1. substitutional fluorine impurity (F_O) in an amorphous oxide of Ga and Zn in the atomic ratio 1:5, avg. over sites: DD-PBE0 (remark: a learned potential made the glass; not checked against measurements) energy change on filling the oxygen vacancy from ½F2 (charge 0 before and +1 after, Fermi level at the conduction band edge, negative if favourable) -3.58 eV, energy change on filling the oxygen vacancy from ½F2 (charge +2 before and +1 after, Fermi level at the conduction band edge, negative if favourable) -5.33 eV
2. complex of one oxygen vacancy and one added chlorine atom near the boundary between an amorphous Al2O3 film and bixbyite-phase In2O3(001), at a depth of 2.4 Å from interface 1 in bixbyite In2O3: r²SCAN (remark: one site in one model; not checked against measurements) chlorine binding energy (positive when bound, relative to the free atom) for a charge-conserving reaction at q = +1 3.10 eV, binding energy relative to an isolated Cl atom (positive when bound) with the Fermi level at the valence band maximum of bixbyite In2O3 1.04 eV, Cl binding energy Eb (free-atom reference, positive if bound, EF at bixbyite In2O3 midgap) 1.87 eV, E_bind(Cl) (isolated-atom reference, exothermic positive, EF = E_CBM of bixbyite In2O3) 2.71 eV
3. loss of F⁻ from GaF3(C2H4) on gas-phase electron attachment to leave neutral GaF2(C2H4): ωB97M-V//ωB97X-D3(BJ) (remark: not checked against measurements) thermodynamic energy threshold E_thr at 0 K 1.95 eV
4. SiO2 (amorphous), reaction Si-O + HBr → Si-Br + H-O of one molecule with one Si-O bond, one typical bond, r = 1.6 Å, θ(Si–O–Si) = 165°, nearest neighbors of attacked Si: 4 O, of leaving O: 2 Si: PBE0-D3(BJ) on r2SCAN+rVV10 geometries (remark: barely checked against measurements; a learned potential made the glass; probably about 0.2 eV too low, to judge by coupled cluster on molecules; the attacked bond doesn't fully break) energy of the transition state with respect to the separated reactants (free molecule and glass) 1.74 eV, transition-state energy above the molecule's lowest state beside the bond 2.20 eV
5. electron ionization of gaseous TaI with loss of a neutral iodine atom to leave Ta⁺ + 2e⁻: r2SCAN-D4//ωB97X-D3(BJ) (remark: not checked against measurements; includes a large, rough spin-orbit shift; a ground state's spin is unsure; an atom's spin-orbit lowering may be too small) thermodynamic energy threshold E_thr at 0 K 10.20 eV
6. amorphous Si3N4 film surface with NH2 and NH site densities of 4.3 and 4.3 nm⁻², respectively, reaction PH2(tBu) → C4H10P* + H* (by P-H scission, with the H going to the surface's N, opening one of the surface's Si-N bonds; PH2(tBu) = (tert-butyl)phosphine), surface cell area 1.16 nm², p = 10 Pa: transition-state theory on ωB97M-V//r2SCAN+rVV10 (remark: r2SCAN+rVV10 missed its lab check on sticking probabilities; its edge-sharing tetrahedra may be unusually reactive; one patch of a glass that a learned potential made; the product can fall back, so it assumes a further step that takes 1 s; the slab has a lower form) common logarithm of the net per-site reaction rate in s⁻¹ at 150 °C, competition from other reactions ignored -19.3, common logarithm of the net per-site reaction rate in s⁻¹ at 250 °C, competition from other reactions ignored -18.2, common logarithm of the net per-site reaction rate in s⁻¹ at 350 °C, competition from other reactions ignored -17.5, common logarithm of the net per-site reaction rate in s⁻¹ at 450 °C, competition from other reactions ignored -16.9
7. ligand-exchange pathway from SiH2I2 + SiH2Cl2 to SiHClI2 + SiH3Cl in the gas phase: PW6B95-D3(BJ)//ωB97X-D3(BJ) (remark: not checked against measurements) ΔH‡(298 K) relative to separated reactants on the singlet surface 155.0 kJ mol⁻¹
8. second intermediate in the aqueous cleavage of the Si-N bond of Si(NHSiH3)(OH)2-NHSiH3 (a cluster model of silicon nitride) by water, 3 further explicit waters, in pure water, associative path; at this point: adduct: B3LYP-D4/C-PCM distance between the central Si and the leaving N 2.070 angstrom